Simulation summary

one-shot HSE06 on r²SCAN+rVV10 orbitals and geometries gives an M-phase (P21/c) HfO2 (-111) film with 6 layers of metal ions and vacuum on both sides (bare, doped with 1 Ta for Hf and 1 N for O per 44 Å² cell, dopants in the second cation layer) (remark: the same calculation in r2SCAN+rVV10 missed its lab check) a segregation energy from the film's middle (negative if favorable) of -0.238 eV per Ta. r²SCAN+rVV10 predicts that bis(ethylcyclopentadienyl)ruthenium adsorbed on a full inhibitor layer of trichloro(propyl)silane (bound by Si(nPr)Cl3 + H* → SiC3H7Cl2* + HCl; 2.6 per nm²), less one molecule per cell, on amorphous Si3N4 with surface densities of 4.3 NH2 and 4.3 NH per nm² (1.16 nm² cell) (remark: not checked against measurements; one patch of a glass that a learned potential made; the slab has a lower form) has an adsorption energy for molecular (undissociated) adsorption, negative if favorable of -0.75 eV. LAK on r²SCAN geometries gives an O atom (bonded to 2 In and 1 Zn; 3.17 Å from the defect) at interstitial H (charge -1; as H on metal; nearest metals In at 1.8 Å, In at 2.1 Å, Ga at 2.9 Å, In at 3.6 Å and In at 3.7 Å) in amorphous multicomponent oxide with In, Ga and Zn cations in a mole ratio of 10:1:1 (remark: such values missed their lab check; a learned potential made the glass; usually not the lowest form at this charge) a ¹⁷O NMR quadrupolar coupling parameter C_Q of 4.00 MHz. transition-state theory on r²SCAN+rVV10 predicts that an isolated silver adatom at a B step on Ag(111) (remark: this method missed its lab check on barriers; only a scale, as the barrier is under 3 kT) has a k_terrace per path for hopping (T = 25 °C) of 1.5e+11 s⁻¹, a k_terrace per path for hopping (T = 100 °C) of 2.3e+11 s⁻¹, a k_terrace per path for hopping (T = 250 °C) of 3.8e+11 s⁻¹ and a k_terrace per path for hopping (T = 400 °C) of 5e+11 s⁻¹. RPBE gives V_O near the interface of amorphous HfO2 deposited on monolayer WSe2 (2.0 Å into the amorphous HfO2 from interface 1, total charge 0, reaction: the O vacancy + H2 → 2 H on its cations) (remark: one path at one site in one model; the H2 is bound to the site; not checked against measurements) a FS energy referenced to the separated reactants, neutral site and gas-phase H2 of -1.20 eV. r²SCAN + T-matrix and Boltzmann transport predicts that Fe_i in 3C-carborundum (F-43m) (neutral, 2 unpaired electrons, 1e20 defects/cm³) (remark: this method missed its lab check; leaves out scattering by the defect's spin or reorientation) has a mean defect scattering rate of 2 THz phonons of 0.68 ns⁻¹, a mean defect scattering rate of 3 THz phonons of 6.6 ns⁻¹, a mean defect scattering rate of 4 THz phonons of 130 ns⁻¹, a mean defect scattering rate of 6 THz phonons of 190 ns⁻¹, a mean defect scattering rate of 8 THz phonons of 120 ns⁻¹ and a mean defect scattering rate of 12 THz phonons of 120 ns⁻¹. r²SCAN+rVV10 predicts that monoclinic P21/c HfO2 doped with 6.25% Ce on the cation sites (clamped to the polar phase's (001) plane at +1% biaxial strain, in its own lowest orientation, one quasi-random Hf30Ce2O64 cell) has a volumetric mass density of 9.900 g/cm³ and an effective polar phonon frequency of 329 1/cm. PBE0-D3(BJ)//ωB97X-D3(BJ) gives the gas-phase dissociative electron attachment e⁻ + Si(nBu)Cl2 → SiCl2⁻ + nBu (remark: not checked against measurements) a 0 K thermochemical threshold energy of 0.75 eV. RPBE ΔSCF on r²SCAN+rVV10 geometries predicts that a Sn atom (bonded to O of the surface) of reacted SnCl4 (split into Cl3Sn (on O and Ru) and Cl (on Ru)) on O(2×2)/Ru(0001) surface with hcp-site O at 1/4 ML coverage (coverage 0.99 per nm²) (remark: its lab check passed, but had no case like this; its calibration, in a metal, may not carry over; other products may be lower) has an EB(Sn 3d5/2) (EF = 0, calibrated to one experimental line) of 486.49 eV. GGA-PBEsol predicts that randomly placed Si atoms on Ir sites in IrSi (Pnma) (3.0 per 100 lattice sites, or 6% of the Ir sites) (remark: a cell changed shape, which a film might not allow) has a typical nearest-neighbor distance d(Ir–Ir) of 2.79 Å, a typical nearest-neighbor distance from Ir to Si of 2.38 Å and a typical nearest-neighbor distance d(Si–Si) of 2.70 Å. DD-r²SCAN gives interstitial Hf in monoclinic HfO2 (P21/c) (net spin 0 μB at charge +2 and 1 μB at charge +1) (remark: a lower electronic state was found; the host also self-traps holes; such values missed their lab check) a photon energy of vertical emission on hole capture at charge +1, if radiative of 3.89 eV and a vertical absorption energy for exciting a valence band electron to the defect at charge +2 of 5.56 eV. RPBE//r²SCAN+rVV10 predicts that the reaction H* + H* → H2(g) (recombinative desorption) at the two atoms of one dimer (Si-H and Sn-H) on otherwise adsorbate-free Si(001)-(2×1) (2.36 nm² cell) (remark: r2SCAN+rVV10 missed its lab check on barriers; the surface rearranged as it relaxed) has an energy barrier of 1.39 eV and an energy barrier of the reverse surface reaction, from adsorbed products of 0.55 eV. r²SCAN gives Y-doped tetragonal (P42/nmc) Hf0.5Zr0.5O2 with Y on 12.5% of cation sites and compensating vacancies on 3.12% of O sites (stress-free, one quasi-random Hf14Zr14Y4O62 cell) (remark: the same calculation in r2SCAN+rVV10 missed its lab check) an energy relative to the polar orthorhombic Pca2_1 phase of -9.5 meV per formula unit. LAK on r²SCAN geometries predicts that an In atom (neighbours O at 2.05, 2.12, 2.14, 2.19, 2.42 and 2.52 Å; nearest metal Ga at 2.95 Å; 4.65 Å from the defect) at an O vacancy (charge +1; the missing O was bonded to 3 Ga; nearest metals Ga at 1.7 Å, Ga at 1.8 Å, Ga at 2.3 Å, Ga at 2.7 Å and Ga at 3.4 Å) in amorphous In-Ga oxide (In:Ga = 1:5) (remark: not checked against measurements; a learned potential made the glass; the structure isn't a minimum in HSE06; the isotropic part lacks core polarization; this form is never the stable one in HSE06) has an isotropic part of the ¹¹⁵In hyperfine tensor of 39.7 MHz, a principal hyperfine parameter Aii of ¹¹⁵In (smallest in magnitude) of 35.6 MHz, a ¹¹⁵In HFCC (intermediate-magnitude principal component) of 36.4 MHz and a largest-magnitude eigenvalue of the In-115 hyperfine matrix of 47.0 MHz. transition-state theory on optB88-vdW//r²SCAN+rVV10 predicts that the reaction MoO2Cl2 → MoO2Cl* + Cl* at a full inhibitor layer of HCOOH (bound by HCOOH → CHO2* + ½ H2; 7.2 per nm²) on bare (110) face of molybdenum (1.54 nm² cell, gas at 10 Pa) (remark: not checked against measurements; the adsorbed precursor is ionized, so this holds only at about one per cell; the product can fall back, so it assumes a further step that takes 1 s; the top may be a constrained point on the way into the layer; with estimated vibrations) has a log10 of the net turnover frequency in s⁻¹ at 250 °C, neglecting competing reactions of -19.3, a log10 of the net turnover frequency in s⁻¹ at 400 °C, neglecting competing reactions of -18.2 and a log10 of the net turnover frequency in s⁻¹ at 550 °C, neglecting competing reactions of -17.5. RPBE//rev-vdW-DF2 gives Si-terminated C54-TiSi2(111) with an adlayer of C atoms (1.36 nm² cell) (remark: not checked against measurements; the surface itself rearranges; lies above a mixture of thinner and denser layers in rev-vdW-DF2) a ΔEf per adsorbate at 8.8 nm^-2 vs. CH4(g) and H2(g), mean of 2.36 eV and a ΔEf per adsorbate at 9.5 nm^-2 vs. CH4(g) and H2(g), mean of 2.35 eV.